Q: What does DFT-HSE06 give for Cr4O9V2 (P-3c1, trigonal)?
A: The theoretical bandgap energy is 2.90 eV.

Task: estimate the DFT-HSE06 result for Ca3Cu3O16P4 (P21/c, monoclinic).
Answer: theoretical bandgap energy 3.88 eV

Q: What does DFT-HSE06 give for Cl2K5O4Ta (Amm2, orthorhombic)?
A: The theoretical bandgap energy is 5.27 eV.

Task: estimate the DFT-HSE06 result for NiFePa2O8 (I-4).
Answer: theoretical bandgap energy 2.47 eV